We ran DFT (r2SCAN) on BaCu3O4 (Cmmm, #65) (absolute temperature 300 K) and found that its median group speed of heat-carrying modes in the direction of poorest heat conduction is 1.7 km s⁻¹ and its median τ of heat-carrying phonons along the direction of lowest κ is 9.8 ps.